DFT results

In3AsS2 in Immm, neutral H interstitial, 30-atom cell by optPBE-vdW -> average DOS within approximately ±0.4 eV of the Fermi level 0.257 states/eV per atom
In4GaAlSb6 in C2, Sn substituting for In (site 1 of 4), 1 in 12 by HSE06 hybrid DFT -> average DOS within approximately ±0.4 eV of the Fermi level 0.356 states/eV per atom
AgRh2Sn4 in R-3m, ruthenium at the rhodium position, substituted fraction x = 1/8 by DFT (PBEsol) -> average DOS within approximately ±0.4 eV of the Fermi level 0.438 states/eV per atom
Al6Ge2Rh in P31m by DFT (PBEsol) -> average DOS within approximately ±0.4 eV of the Fermi level 0.241 states/eV per atom
La4Ni3Sb8 in P-4m2, bismuth at the antimony position (site 3 of 4), x_Bi = 6.25% by DFT (PBEsol) (remark: doubtful) -> average DOS within approximately ±0.4 eV of the Fermi level 0.627 states/eV per atom
AgAuIn4Yb2 in Amm2 by r2SCAN meta-GGA (remark: doubtful: two programs disagree under PBEsol) -> average DOS within approximately ±0.4 eV of the Fermi level 3.381 states/eV per atom
Ca2Ir3RuSi4 in P-4m2 by vdW-DF-C09 -> average DOS within approximately ±0.4 eV of the Fermi level 0.457 states/eV per atom
BiGaIn6 in P4/mmm by r2SCAN meta-GGA -> average DOS within approximately ±0.4 eV of the Fermi level 0.442 states/eV per atom